First-principles data

## bismuth sulfide (Bi₈S₃) (R3̄m)
r2SCAN+rVV10 results
V/N: 30.9 Å³/atom

## zincblende aluminum antimonide
derived from the RPA on a second structure type (on r2SCAN's orbitals) results
magnitude of the RPA total-energy difference relative to the rocksalt (B1) phase: 278 meV/atom

## SnCdAg₂Se₂S₂ (C2)
r2SCAN results
net magnetization: 0.00 Bohr magnetons per atom

## yttrium indium telluride (YInTe₃) (Cmc2₁)
r2SCAN+rVV10 results
volumetric mass density: 5.41 g cm⁻³
decomposition energy (negative if stable): 25 meV/atom
cohesive energy per atom: 3.93 eV atom⁻¹

## zinc indium tin phosphide (ZnIn₂SnP₄) (I4̄), (123) surface plane
r2SCAN results
surface energy per unit area: 0.90 J m-2

## ordered Ge₀.₈₇₅Si₀.₁₂₅Te (Fm3̄m)
r2SCAN+rVV10 results
shear modulus: 48 GPa
E-modulus: 112 GPa

## ditantalum nitride (P3̄1m)
r2SCAN results
volumetric mass density: 15.67 g cm⁻³
decomposition energy (negative if stable): -108 meV/atom
cohesive energy per atom: 7.94 eV atom⁻¹
N(EF): 0.29 per eV per atom
experiment: Ta2N (P63/mmc): density 15.6 g/cm³ (300 K, bulk material), cohesive energy 7.98 eV per atom (atomization enthalpy at 298 K, thermochemical cycle)

## Na-Rh-Pb compound NaRhPb₂ (Cmcm), (010) surface plane
r2SCAN results
surface energy per unit area: 0.39 J m-2

## MnFeB2 (P21/m)
r2SCAN results
V/N: 8.2 Å³/atom

## Y-Ru compound Y₂Ru (I4/mcm), j: 0.0, double counting: fixed, bands: r2scan, kelvin: 600
r2SCAN+DMFT at 600 K with J = 0 eV and a fixed double counting results
magnetic-ion character at the poorer band edge in DMFT, set to 0 if gapless or if a wide band determines the gap: 0.00 %

## zincblende magnesium telluride
r2SCAN results
volumetric mass density: 3.73 g cm⁻³
decomposition energy (negative if stable): -525 meV/atom
cohesive energy per atom: 3.05 eV atom⁻¹
experiment: MgTe (phase not stated): cohesive energy 571 kJ/mol (heats of formation); MgTe (wurtzite, P63mc): density 3.85 g/cm³

## LiMnO4 (P21/c), no spin
r2SCAN+rVV10 results
B0: 40 GPa

## NaCl-type lanthanum bismuthide
the relaxation of a second structure type (r2SCAN) results
calculated Kohn–Sham gap change on transformation to the zincblende phase: 1.48 eV
volume change on transformation to the zinc-blende structure: 36.4 %

## chromium(III) selenide(0001) slab (P3̄1c)
r2SCAN results
E_vac − EF: 4.79 eV

## PtSbS (P213)
the RPA on formation and cohesion (on r2SCAN's orbitals) results
RPA cohesive energy: 4.12 eV atom⁻¹
RPA formation energy: -0.43 eV atom⁻¹

## gadolinium copper oxide (Gd₃CuO₆) (P1̄)
r2SCANh results
band gap calculated with the r2SCANh hybrid functional: 1.77 eV
minimum direct gap minus fundamental gap from r2SCANh: 0.34 eV

## Cd8Te7S (P-42m)
r2SCAN+rVV10 results
volumetric mass density: 5.69 g cm⁻³
decomposition energy (negative if stable): 12 meV/atom
cohesive energy per atom: 2.49 eV atom⁻¹

## KSbO3-type Ir₃La₃O₁₁
r2SCAN results
remark: the magnetic order is undecided
net magnetization: 0.03 Bohr magnetons per atom

## CoCu₂SiO₅ (C2/m)
r2SCAN+U results
shear modulus: 47 GPa
E-modulus: 125 GPa

## holmium vanadium boride (HoVB₄) (Pbam)
PBEsol+DMFT at 600 K with a fixed double counting results
remark: 4f levels left out
magnetic-ion character at the poorer band edge in DMFT, set to 0 if gapless or if a wide band determines the gap: 0.00 %

## Y3GeN2 (P63/mmc)
r2SCAN+rVV10 results
volumetric mass density: 5.80 g cm⁻³
decomposition energy (negative if stable): 108 meV/atom
cohesive energy per atom: 6.03 eV atom⁻¹
N(EF): 0.17 per eV per atom

## CaLi₂GeSe₄ (I4̄2m)
r2SCAN results
V/N: 23.1 Å³/atom

## yttrium silver bismuth sulfide (YAgBi₂S₅) (C2/m)
HSE06 results
net magnetization: 0.00 Bohr magnetons per atom

## CaBi2O5 (Pbca)
a photovoltaic cell's simulation (drift-diffusion, with HSE06's gap and AMSET on r2SCAN's bands) results
optical-to-electrical conversion efficiency under 638 nm laser irradiation: 7.1 %
fill factor under 638 nm laser illumination: 54 %
short-circuit responsivity under a 638 nm laser: 122 mA/W
Voc (638 nm laser): 1.07 V

## calcium chromium niobium oxide (Ca₂CrNbO₆) (P2₁/c), start: r²SCAN
spin-polarised G0W0@r2SCAN results
lowest empty d level relative to the conduction band minimum (G0W0 on top of r²SCAN): 0.00 eV

## niobium vanadium oxide (Nb₃VO₈) (Cm)
r2SCAN results
highest magnetic moment on any atom: 1.79 μB
saturation magnetic polarisation Js: 0.00 T
FM stabilisation energy against the most favourable competing order: -14 meV per magnetic atom

## lithium hafnium selenide (Li₂HfSe₃) (C2/m)
r2SCAN+rVV10 results
B0: 46 GPa

## magnesium nickel oxide (Mg₃NiO₄) (Pm3̄m)
spin-polarised G0W0@HSE06 results
onset of empty d states above EC in HSE06-based G0W0: 0.00 eV

## Sr₂TeCl₂ (P3̄m1)
HSE06 results
calculated minimum vertical gap between the valence and conduction bands: 4.12 eV

## lithium silver fluoride (Li₂AgF₄) (C2/c)
r2SCAN results
net magnetization: 0.00 Bohr magnetons per atom

## Sr-Zn-Sn compound SrZnSn₂ (P2₁/m)
G0W0@HSE06 with spin-orbit coupling results
classification margin from one-shot GW: 0.08 eV

## Ba2P2Se6 (P21/c)
r2SCAN results
net magnetization: 0.00 Bohr magnetons per atom